First-principles data

crystal  symmetry  method  remark  result
Ba1 F6 Zr1  Fm-3m, No. 225  DFT (LDA)  without LO-TO splitting  ω_max(Γ) 630 cm^-1
Al2 Pt1 Rh1  P4/mmm, No. 123  HSE03  -  mean atomic volume 13.7 Å3/atom